{"formula": "largely disordered LuY/amorphous HfO2 gate stack", "xc": "DFT (r2SCAN)", "remark": "a learned potential made the glass; this method failed its lab check", "gate electrode EWF [eV]": 3.375}
{"formula": "crystalline Zr3HfN4/amorphous HfO2 gate stack", "xc": "DFT (r2SCAN)", "remark": "a learned potential made the glass; this method failed its lab check", "gate electrode EWF [eV]": 3.479}
{"formula": "crystalline Hf3ZrN4/amorphous HfSiO4 gate stack, with 7 interfacial O atoms per nm²", "xc": "DFT (r2SCAN)", "remark": "a learned potential made the glass; this method failed its lab check", "gate electrode EWF [eV]": 4.434}
{"formula": "crystalline MoTa/amorphous HfO2 gate stack, with 2 interfacial O atoms per nm²", "xc": "DFT (r2SCAN)", "remark": "a learned potential made the glass; this method failed its lab check", "gate electrode EWF [eV]": 3.989}
{"formula": "crystalline Cu3W/amorphous ZrO2 gate stack, with 7 interfacial O atoms per nm²", "xc": "DFT (r2SCAN)", "remark": "a learned potential made the glass; this method failed its lab check", "gate electrode EWF [eV]": 4.477}
{"formula": "crystalline OsRh on amorphous HfSiO4 with 7 O/nm² between them", "xc": "DFT (r2SCAN)", "remark": "a learned potential made the glass; this method failed its lab check", "gate electrode EWF [eV]": 6.264}
{"formula": "crystalline W3HfN4 on amorphous Al2O3", "xc": "DFT (r2SCAN)", "remark": "a learned potential made the glass; this method failed its lab check", "gate electrode EWF [eV]": 4.622}
{"formula": "crystalline Nb3VN4/amorphous ZrO2 gate stack, with 2 interfacial O atoms per nm²", "xc": "DFT (r2SCAN)", "remark": "a learned potential made the glass; this method failed its lab check", "gate electrode EWF [eV]": 4.276}
{"formula": "crystalline Ir3Sc/amorphous HfO2 gate stack, with 2 interfacial O atoms per nm²", "xc": "DFT (r2SCAN)", "remark": "a learned potential made the glass; this method failed its lab check", "gate electrode EWF [eV]": 4.545}
{"formula": "PtTl/amorphous Al2O3 gate stack", "xc": "DFT (r2SCAN)", "remark": "a learned potential made the glass; this method failed a lab check: effective work function on HfO₂", "gate electrode EWF [eV]": 4.223}
{"formula": "HfMo/amorphous SiO2 gate stack", "xc": "DFT (r2SCAN)", "remark": "a learned potential made the glass", "gate electrode EWF [eV]": 3.769, "work function of the metal surface exposed by separating the interface [eV]": 3.488, "unrelaxed W_sep [J/m2]": 3.147}
{"formula": "crystalline Ta3MoC4 on amorphous HfSiO4 with 7 O/nm² between them", "xc": "DFT (r2SCAN)", "remark": "a learned potential made the glass; this method failed its lab check", "gate electrode EWF [eV]": 4.354}
{"formula": "crystalline TaWC2/amorphous HfO2 gate stack, with 7 interfacial O atoms per nm²", "xc": "DFT (r2SCAN)", "remark": "a learned potential made the glass; this method failed its lab check", "gate electrode EWF [eV]": 4.423}
{"formula": "Y3Ru/amorphous ZrO2 gate stack", "xc": "DFT (r2SCAN)", "remark": "a learned potential made the glass; this method failed a lab check: effective work function on HfO₂", "gate electrode EWF [eV]": 3.518}
{"formula": "Al3Fe/amorphous ZrO2 gate stack", "xc": "DFT (r2SCAN)", "remark": "a learned potential made the glass; this method failed a lab check: effective work function on HfO₂", "gate electrode EWF [eV]": 3.597}
{"formula": "Ti3Al on amorphous HfO2", "xc": "DFT (r2SCAN)", "remark": "a learned potential made the glass; this method failed a lab check: effective work function on HfO₂", "gate electrode EWF [eV]": 3.520}